MACE-MPA-0 (machine-learned potential) gives Pd₃PtO₂Cl₄ (space group C2/m, #12) a V/N of 22.1 A^3/atom.
DFT-PBEsol predicts that the neutral gold vacancy in LaAuS₂ (space group Pmma, #51) (32-atom cell, from the pure elements) has a ΔEf of 1.09 eV.
DFT-r2SCAN gives Pd₃Au₃Ag₃InSn₅ (space group R3, #146) a theoretical band gap Eg of 0.00 eV.
DFT-r2SCAN predicts that PdSiGe₂P₂ (space group P1, #1) has a mean density of states in a window of roughly ±0.4 eV centred on EF of 0.107 states/eV per atom and an excess enthalpy over a mechanical mixture of P1 PdSi₃P₂ and P1 PdGe₃P₂ of 12.16 meV per atom.
r2SCAN+SOC gives a neutral Sn vacancy in Zr5Sn3Si (space group P63/mcm) (36-atom cell, from the pure elements) (remark: doubtful: it includes the strain energy of another functional's geometry) a ΔEf of 3.89 eV.
DFT-r2SCAN predicts that the (101̄0) facet of Ba₂Pt₃Zn₆ (space group P6̄2m, #189) (13.5 Å film) has a mean density of states in a window of roughly ±0.2 eV centred on EF of 0.419 states/eV per atom.
DFT-r2SCAN predicts that a neutral Ga interstitial in In3Ga5P8 (space group Cm) (48-atom cell, from the pure elements) has a ΔEf of 3.61 eV.
DFT (LDA) predicts that HfTiTa2Ge2 (space group I4mm) has a mean density of states in a window of roughly ±0.4 eV centred on EF of 0.567 states/eV per atom.
DFT-r2SCAN predicts that the neutral yttrium vacancy (6-fold site) in Y₃VO₇ (space group C222₁, #20) (44-atom cell) has a total spin magnetic moment of the cell of 3 Bohr magnetons and a max. atomic spin moment ms of 0.688 Bohr magnetons.
r2SCAN+D3(BJ) gives In8Te3Se4S (space group P3m1) a theoretical maximum bandgap in the neighbourhood of the Fermi energy of 0.537 eV and a theoretical electronic gap between occupied and empty levels of 0.537 eV.
DD-r2SCANH gives neutral interstitial copper in SrCa₂CuF₈ (space group P1̄, #2) (36-atom cell) a theoretical electronic gap between occupied and empty levels of 3.844 eV, a total spin magnetic moment of the cell of 2 Bohr magnetons and a max. atomic spin moment ms of 0.902 Bohr magnetons.
DFT-PBEsol predicts that the (101̄0) facet of MnNiSe₂ (space group P3̄m1, #164) (6.3 Å film) has a surface formation energy of 0.56 J m-2.
DFT-r2SCAN gives Li substituting for Nb in NbRu2Al (space group Fm-3m) (1 in 8) a substitutional energy of 2.77 eV.
HISS+SOC predicts that the (101) facet of Ru₂ZnAl₃ (space group P4/mmm, #123) (8.7 Å film) has a theoretical band gap Eg of 0.00 eV.
DFT-HSE06 predicts that a (11-20) film of CdInSbSe (about 9 Å thick (on the ordered crystal's own axes), with P for the outermost Sb) has an electron affinity χ of 4.01 eV.
HSE03 predicts that K4ZnAsP (space group R3m) has a theoretical band gap Eg of 1.39 eV.
DFT-HSE06 gives a neutral As vacancy in BaGeAs2O8 (space group C2/m) (36-atom cell) a theoretical maximum bandgap in the neighbourhood of the Fermi energy of 3.026 eV, a theoretical electronic gap between occupied and empty levels of 3.026 eV, a total spin magnetic moment of the cell of 1 Bohr magnetons and a max. atomic spin moment ms of 0.744 Bohr magnetons.
DFT-HSE06 predicts that a bismuth dopant on a niobium site in ferroelectric lithium niobate (1 in 8) (remark: doubtful: it includes the strain energy of another functional's geometry) has a substitutional energy of 7.75 eV.
DFT-HSE06 predicts that an iron dopant on a platinum site in a sheet of platinum disulfide (8.33% Fe) has a total spin magnetic moment of the cell of 2 Bohr magnetons and a max. atomic spin moment ms of 2.443 Bohr magnetons.
DFT-r2SCAN predicts that an antimony dopant on a selenium site in Ba₂Ag₂NiO₂Se₂ (space group I4/mmm, #139) (1 in 8) has a max. atomic spin moment ms of 1.571 Bohr magnetons.
DFT-HSE06 gives a (110) film of TiNbO₄ (about 7 Å thick ({100} on the underlying tetragonal axes), with S for the outermost O) a theoretical band gap Eg of 0.00 eV.
DFT-PBEsol predicts that the (100) facet of InSbTe₄ (space group C2/m, #12) (11.1 Å film) has a nearest-neighbor distance averaged over all atoms of 2.945 Å, a film thickness t from the outermost nuclear positions of 8.827 Å and a closest atom–atom distance of 2.905 Å.
DFT-HSE06 predicts that the (110) facet of RuRhAl₂ (space group Fm3̄m, #225) (10.5 Å film) has a WF of 4.75 eV.
DFT (LDA) predicts that the (110) facet of IrRh (space group Pmmn, #59) (8.8 Å film) has a WF of 5.71 eV.